Compound  System  Method  Remark  Shortest distance from Nd to O vacancy [Å]
a free-standing (-111) film of 6 cation layers cut from monoclinic (P21/c) HfO2  bare, doped with 2 Nd for Hf and 1 O vacancy per 44 Å² cell, dopants in the second cation layer  r2SCAN+rVV10  not checked against measurements; includes a move of the O vacancy to the surface  4.64